First-principles data

We ran r2SCAN+rVV10 on Cs₂PdI₆ in No. 225 and found that its cesium 5p occupation number per atom is 6.0, its cesium 5p band centre (filled states only, Fermi level at zero) is -7.43 eV, its palladium 4d occupation number per atom is 8.9, its palladium 4d band centre (filled states only, Fermi level at zero) is -3.65 eV, its iodine 5p occupation number per atom is 5.3 and its iodine 5p band centre (filled states only, Fermi level at zero) is -1.65 eV.

When Nb₂Cu₃Zn in No. 194 is calculated with r2SCAN, the niobium 4d occupation number per atom is 4.5, the niobium 4d band centre (filled states only, Fermi level at zero) is -2.04 eV, the copper 3d occupation number per atom is 9.7, the copper 3d band centre (filled states only, Fermi level at zero) is -3.35 eV, the zinc 3d occupation number per atom is 9.9 and the zinc 3d band centre (filled states only, Fermi level at zero) is -7.39 eV.

When Sr2Rh4SnGe3 in P-4m2 is calculated with r2SCAN, the rhodium 4d occupation number per atom is 8.5, the rhodium 4d band centre (filled states only, Fermi level at zero) is -2.68 eV, the tin 5s occupation number per atom is 1.4, the tin 5s band centre (filled states only, Fermi level at zero) is -7.91 eV, the tin 5p occupation number per atom is 2.7 and the tin 5p band centre (filled states only, Fermi level at zero) is -3.41 eV.

We ran r2SCAN+rVV10 on Ba₂Pd₆BiSb in No. 12 and found that its bismuth 6p occupation number per atom is 3.7, its bismuth 6p band centre (filled states only, Fermi level at zero) is -3.11 eV, its antimony 5s occupation number per atom is 1.5, its antimony 5s band centre (filled states only, Fermi level at zero) is -10.28 eV, its antimony 5p occupation number per atom is 3.7 and its antimony 5p band centre (filled states only, Fermi level at zero) is -3.51 eV.

When La5RhAu2 in Pbam is calculated with r2SCAN, the gold 5d occupation number per atom is 9.5 and the gold 5d band centre (filled states only, Fermi level at zero) is -4.95 eV.

When Sr₂Ca₄As₃F₂ in No. 139 is calculated with r2SCAN, the arsenic 4s occupation number per atom is 1.8, the arsenic 4s band centre (filled states only, Fermi level at zero) is -11.41 eV, the arsenic 4p occupation number per atom is 5.0, the arsenic 4p band centre (filled states only, Fermi level at zero) is -3.36 eV, the fluorine 2p occupation number per atom is 5.8 and the fluorine 2p band centre (filled states only, Fermi level at zero) is -9.40 eV.

When Ag₃V₄O₁₂ in No. 1 is calculated with r2SCAN, the silver 4d occupation number per atom is 9.6, the normalized first moment of the occupied Ag 4d projected density of states about the VBM is -2.32 eV, the vanadium 3d occupation number per atom is 2.9, the normalized first moment of the occupied V 3d projected density of states about the VBM is -4.23 eV, the oxygen 2p occupation number per atom is 4.8 and the normalized first moment of the occupied O 2p projected density of states about the VBM is -3.54 eV.

When FrCdCl₃ in No. 221 is calculated with r2SCAN+rVV10, the cadmium 4d occupation number per atom is 10, the normalized first moment of the occupied Cd 4d projected density of states about the VBM is -6.71 eV, the chlorine 3p occupation number per atom is 5.7 and the normalized first moment of the occupied Cl 3p projected density of states about the VBM is -1.19 eV.